Simulation summary

Hf (hafnium) (P63/mmc), oxygen diffusing interstitially, at the highest saddle for diffusion in three dimensions, O next to 3 Hf | DFT-r2SCAN | vibrational quantum of O for the lower of two modes orthogonal to the reaction coordinate (rigid host): 66 meV | upper local-mode energy ħω_⊥ of oxygen transverse to the path (frozen host): 73 meV
TiN (Fm-3m), O migration by the interstitial mechanism, at the highest saddle for diffusion in three dimensions, O next to 1 N and 3 Ti | DFT-r2SCAN | vibrational quantum of O for the lower of two modes orthogonal to the reaction coordinate (rigid host): 75 meV | upper local-mode energy ħω_⊥ of oxygen transverse to the path (frozen host): 75 meV
CuAl2 (copper dialuminide) (I4/mcm), oxygen diffusing interstitially, at the highest saddle for diffusion in three dimensions, O next to 2 Al and 2 Cu | DFT-r2SCAN | vibrational quantum of O for the lower of two modes orthogonal to the reaction coordinate (rigid host): 20 meV | upper local-mode energy ħω_⊥ of oxygen transverse to the path (frozen host): 97 meV
Ir (iridium) (Fm-3m), O bound to a monovacancy, O next to 3 Ir | DFT-r2SCAN | energy quantum of the softest of the three localised oxygen vibrations with the host held fixed: 58 meV | second-lowest of the three local vibrational mode energies of O (host atoms fixed): 64 meV | highest vibrational mode energy ħω of O (host atoms fixed): 64 meV